First-principles data

crystal & space group & case & method & energy to give off solid Si3N4 [eV per formula unit of Si₃N₄] & first-stage gravimetric Si$_3$N$_4$ release capacity [%] \\
\hline
LiSiON & Pca21 & species: Si3N4 & r2SCAN & 0.75 & 53.9 \\